Calculated properties

Co3Ni2Al4Si2 (Immm) | r²SCAN | crystal density: 5.79 g/cm³ | ΔE vs. competing phases: 83 meV/atom | cohesive energy per atom: 4.77 eV per atom | density of states at the Fermi level: 0.25 per eV per atom
tetragonal LaCuBi2 (P4/nmm) | r²SCAN+rVV10 | crystal density: 9.77 g/cm³ | ΔE vs. competing phases: 5 meV/atom | cohesive energy per atom: 4.02 eV per atom | density of states at the Fermi level: 0.31 per eV per atom
triclinic Ca11CdW2O12F12 (P1), (0 1 1) surface plane | r²SCAN+rVV10 | surface formation energy: 0.94 J/m^2
cubic NbIn7Sb8 (F-43m) | r²SCAN+rVV10 | formation energy per atom: -0.08 eV per atom
tetragonal Ti2Ni4Pd5Zn (P4/mmm), (1 1 2) surface plane | r²SCAN | surface formation energy: 2.04 J/m^2
SiSe2 (I-42d) | G0W0 with spin-orbit coupling | calculated VBM–CBM gap: 3.97 eV [experiment: SiSe2 (phase not stated): band gap = 2.4 eV]
cubic Sc3Ti4WTc4Ru4 (Fm-3m), (1 1 0) surface plane | r²SCAN | surface formation energy: 2.43 J/m^2
triclinic As15Te2S16Br15 (P1), (1 0 -2) surface plane | r²SCAN+rVV10 | surface formation energy: 0.20 J/m^2
trigonal Mg3Ga2Te4O18 (P321) | r²SCAN | crystal density: 5.71 g/cm³ | ΔE vs. competing phases: 40 meV/atom | cohesive energy per atom: 4.33 eV per atom
Li3La4ZnSbO4Te3 (Cm) | r²SCAN | formation energy per atom: -2.34 eV per atom
scheelite-type HfSiO4 (I41/a) | DD-r²SCANH with spin-orbit coupling | minimum direct energy gap less the fundamental gap with the dielectric-dependent hybrid DD-r²SCANH: 0.15 eV
rhombohedral NaAcTe2 (R-3m) | HSE06 | calculated smallest direct gap: 2.92 eV | calculated electronic band gap Eg with SOC included: 1.99 eV